{"formula": "RuN2", "sg": "Pnnm", "case": "at 9 GPa", "xc": "r2SCAN-L", "V/N [A^3/atom]": 8.9}